Al4NP2As (Pmm2)
functional: r²SCAN
average volume per atom: 17.9 A^3/atom